Within HSE06 ΔSCF on r2SCAN+rVV10 geometries, an F atom (in C4F3; bonded to C; F-C 1.30 Å) of reacted hexafluorobutadiene (split into 3 × F (on Al) and C4F3 (on Al and N)) on clean AlN(10-10) (1.08 nm⁻² coverage) (remark: not checked against measurements; other products may be lower) is found to have a core-level F 1s binding-energy shift (relative to F bonded to C in gaseous C4F6, F-C 1.31 Å) of -2.89 eV.

Within HSE06 ΔSCF on r2SCAN+rVV10 geometries, an F atom (bonded to 2 Mg of the surface) of reacted XeF2 (split into Xe (with no bond to the surface) and 2 × F (on Mg)) on clean MgO(100) (0.71 nm⁻² coverage) (remark: not checked against measurements; other products may be lower) is found to have a core-level F 1s binding-energy shift (relative to F bonded to Xe in gaseous XeF2) of -3.66 eV.

Within r2SCAN ΔSCF on r2SCAN+rVV10 geometries, an F atom (bonded to C, and to Ti of the surface) of intact adsorbed CHF3 on bare (101) surface of anatase TiO2 (0.86 nm⁻² coverage) (remark: not checked against measurements) is found to have a core-level F 1s binding-energy shift (relative to F bonded to C in gaseous CHF3) of -1.17 eV, an initial-state part of the F 1s shift (relative to F bonded to C in gaseous CHF3) of 0.67 eV and a final-state (screening) part of the F 1s shift (relative to F bonded to C in gaseous CHF3) of -1.84 eV.

An F atom (bonded to Ta; F-Ta 1.87 Å) of intact adsorbed TaF5 on bare RuAl(110) (coverage 1.00 per nm²) was studied in RPBE ΔSCF on r2SCAN+rVV10 geometries (remark: not checked against measurements), where its core-level F 1s binding-energy shift (relative to F bonded to Ta in gaseous TaF5, a mean over 5 such atoms, after adding the adsorbate-free surface's work function) equals -3.57 eV.

Within r2SCAN ΔSCF on r2SCAN+rVV10 geometries, an F atom (in C4F4; bonded to C; F-C 1.35 Å; one of 2 alike) of reacted hexafluorobutadiene (split into C4F4 (on O and Zr) and 2 × F (on Zr)) on clean (-111)-oriented monoclinic ZrO2 surface (0.75 nm⁻² coverage) (remark: not checked against measurements; other products may be lower) is found to have a core-level F 1s binding-energy shift (relative to F bonded to C in gaseous C4F6, a weighted mean over 6 such atoms) of -2.17 eV, an initial-state part of the F 1s shift (relative to F bonded to C in gaseous C4F6, a weighted mean over 6 such atoms) of -0.64 eV and a final-state (screening) part of the F 1s shift (relative to F bonded to C in gaseous C4F6, a weighted mean over 6 such atoms) of -1.53 eV.

Within HSE06 ΔSCF on r2SCAN+rVV10 geometries, an F atom (in C2F3O2; bonded to C; one of 3 alike) of the adsorbed product of the step OH* + CF3COOH → O2CCF3* + H2O on hydroxylated (010) surface of β-Ga2O3 with OH densities of 5.8 nm⁻² (terminal) and 5.8 nm⁻² (bridging) (0.73 nm⁻² coverage) (remark: not checked against measurements; the product may have lower forms) is found to have a core-level F 1s binding-energy shift (relative to F bonded to C in gaseous CF3COOH) of -1.20 eV.

An F atom (bonded to Si of the surface; F-surface Si 1.61 Å) of reacted XeF2 (split into Xe (with no bond to the surface) and 2 × F (on Si)) on Cl–Si(111) (one Si–Cl bond per top-layer atom) (0.87 nm⁻² coverage) was studied in r2SCAN ΔSCF on r2SCAN+rVV10 geometries (remark: not checked against measurements; other products may be lower), where its core-level F 1s binding-energy shift (relative to F bonded to Xe in gaseous XeF2) equals -0.92 eV, its initial-state part of the F 1s shift (relative to F bonded to Xe in gaseous XeF2) equals 0.31 eV and its final-state (screening) part of the F 1s shift (relative to F bonded to Xe in gaseous XeF2) equals -1.23 eV.

Within HSE06 ΔSCF on r2SCAN geometries, a silicon–fluorine defect pair (Si_C–F_C) in 4H-silicon carbide (4H polytype, charge +3, on the C site with 4 Si at 1.89 Å, atom: F with 2 Si at 1.81 to 1.99 Å, part of the defect) (remark: such values missed their lab check, which had only other elements) is found to have a core-level F 1s binding-energy shift (relative to F on C's site at charge +1) of 1.13 eV.

An F atom (in C5HF6O2; bonded to C; one of 6 alike) of reacted hexafluoroacetylacetone (enol) (split into C5HF6O2 (on Hf) and H (on O)) on a-HfO2 with OH coverage of 6.7 nm⁻² (0.84 nm⁻² coverage) was studied in PBEsol ΔSCF on r2SCAN+rVV10 geometries (remark: not checked against measurements; one small patch, and a learned potential made the glass; other products may be lower), where its core-level F 1s binding-energy shift (relative to F bonded to C in gaseous Hhfac, a mean over 6 such atoms) equals -1.81 eV.

An F atom (in BF2; bonded to B; one of 2 alike) of reacted BF3 (split into BF2 (on Ge) and F (on Si)) on pristine Si0.5Ge0.5(100) with buckled dimers in a p(2×2) arrangement (0.82 nm⁻² coverage) was studied in HSE06 ΔSCF on r2SCAN+rVV10 geometries (remark: not checked against measurements; one random arrangement of the alloy; other products may be lower), where its core-level F 1s binding-energy shift (relative to F bonded to B in gaseous BF3) equals -2.74 eV.

Within all-electron r2SCAN ΔSCF on r2SCAN+rVV10 geometries, an F atom (bonded to W; one of 6 alike) of gaseous tungsten hexafluoride (WF6) (isolated-molecule calculation) (remark: its lab check passed, but lacked some of these elements) is found to have a core-level F 1s binding-energy shift (relative to F bonded to H in gaseous HF) of -0.89 eV.

An F atom (in F3S, which has no bond to the surface; bonded to S; F-S 1.57 Å; one of 2 alike) of reacted SF6 (split into F3S (with no bond to the surface) and 3 × F (on Ga)) on clean GaAs(110) (0.74 nm⁻² coverage) was studied in r2SCAN ΔSCF on r2SCAN+rVV10 geometries (remark: not checked against measurements; other products may be lower; less sure, as electrons probably drifted into a level that the hole pulls down), where its core-level F 1s binding-energy shift (relative to F bonded to S in gaseous SF6) equals -1.83 eV and its final-state (screening) part of the F 1s shift (relative to F bonded to S in gaseous SF6) equals -2.73 eV.

F on O's site next to Mg on Sc's site in cubic Sc2O3 [Ia-3] (charge 0, on the Sc site with 6 O at 2.12 Å, atom: F with 3 Sc at 2.17 to 2.28 Å, 1 Mg at 2.20 Å and 5 O at 2.68 to 2.76 Å, part of the defect) was studied in PBEsol ΔSCF on r2SCAN geometries (remark: such values missed their lab check, which had only other elements), where its core-level F 1s binding-energy shift (relative to F on O's site at charge +1) equals -0.42 eV.